Computed values

DFT (PBEsol) run on orthorhombic LuScN₂ (space group Cmmm, #65) finished: density of states within about 0.4 eV of the Fermi level = 0.053 states/eV per atom, shear modulus (Hill average) = 158.2 GPa, Young's modulus (Hill average) = 374.4 GPa, Poisson's ratio (Hill average) = 0.183, longitudinal speed of sound in a polycrystal = 6.921 km/s, transverse speed of sound in a polycrystal = 4.309 km/s
r2SCAN meta-GGA run on trigonal ordered Hf₀.₂₅Zr₀.₇₅S₀.₂₅Te₁.₇₅ (space group P3m1, #156) finished: density of states within about 0.4 eV of the Fermi level = 0.247 states/eV per atom
HSEsol run on tetragonal TiPd₄ (space group I4/m, #87) finished: density of states within about 0.4 eV of the Fermi level = 0.626 states/eV per atom
r2SCAN meta-GGA run on Sc6AlGaSi4 (space group C2/m), +1.6% biaxial strain in the (001) plane finished: density of states within about 0.4 eV of the Fermi level = 0.521 states/eV per atom, energy relative to the unstrained cell = 7.257 meV/atom, mean in-plane stress, positive in tension = 3.726 GPa
r2SCAN meta-GGA run on tetragonal La₄Pb₃SiO₄ (space group I4mm, #107) (remark: doubtful) finished: density of states within about 0.4 eV of the Fermi level = 0.314 states/eV per atom
DFT (PBEsol) run on orthorhombic MgRuO₄ (space group Pnc2, #30) finished: density of states within about 0.4 eV of the Fermi level = 0.620 states/eV per atom
r2SCAN+rVV10+SOC run on monoclinic RhPt₂Zn (space group C2/m, #12) finished: density of states within about 0.4 eV of the Fermi level = 0.695 states/eV per atom
HSE06 hybrid DFT run on In3Se2 (space group C2/m) finished: density of states within about 0.4 eV of the Fermi level = 0.194 states/eV per atom
r2SCAN meta-GGA run on Nb3Ir (space group Pm-3n) finished: density of states within about 0.4 eV of the Fermi level = 0.680 states/eV per atom
HISS+SOC run on orthorhombic CaCuZn₂Sn (space group Fmm2, #42) finished: density of states within about 0.4 eV of the Fermi level = 0.347 states/eV per atom
HSE06 hybrid DFT run on orthorhombic Fe₆MnPdB₄ (space group Amm2, #38) finished: density of states within about 0.4 eV of the Fermi level = 0.262 states/eV per atom, spin polarisation near the Fermi level = -7.41 %, largest spin moment on one atom = 3.273 μB, energy of mixing from Fe3MnB2 and Fe3PdB2 in the Fmm2 structure = -7.687 meV/atom
DFT-LDA run on orthorhombic Mn₂N (space group Pnnm, #58) finished: density of states within about 0.4 eV of the Fermi level = 0.990 states/eV per atom, spin polarisation near the Fermi level = 14.58 %, largest spin moment on one atom = 1.882 μB; vs experimental value: Mn2N (orthorhombic, Pbcn): ordered moment 1.6 μB (for Mn, 120 K)